## SrZrO$_3$(110) [Pm$\bar{3}$m] grown on ZrO$_2$(110) [Fm$\bar{3}$m]
r2SCAN+rVV10 results
work of separation: 1.99 J/m²
shortest distance across: 2.01 Å
interface dipole: 0.20 eV